First-principles data

Within r2SCAN+rVV10, Br2Sn (space group P6_3/m, hexagonal) is found to have a mean Bader basin volume V_Bader of Sn of 24.3 Å3 and a mean Bader basin volume V_Bader of Br of 34.3 Å3.
GeHfRhRu (space group I-4m2, tetragonal) was studied in r²SCAN, where its average Hf Bader charge equals 1.67 e, its average Ru Bader charge equals -0.80 e, its average Rh Bader charge equals -0.85 e and its average Ge Bader charge equals -0.02 e.
CuF8Li5 (space group R-3m, rhombohedral) was studied in r2SCAN shifted to the HSE06 gap, where its long-wavelength index of refraction equals 1.50, its clamped-ion dielectric permittivity ε(∞) equals 2.25, its refractive index at 589 nm equals 1.53, its birefringence Δn at long wavelengths equals 0.015, its optical anisotropy Δn (589 nm) equals 0.017 and its Abbe number (νd) equals 23.
BiCl7Tl4 (space group C2/m, monoclinic) was studied in r2SCAN+rVV10, where its mean Bader basin volume V_Bader of Tl equals 31.8 Å3, its mean Bader basin volume V_Bader of Bi equals 19.6 Å3 and its mean Bader basin volume V_Bader of Cl equals 31.2 Å3.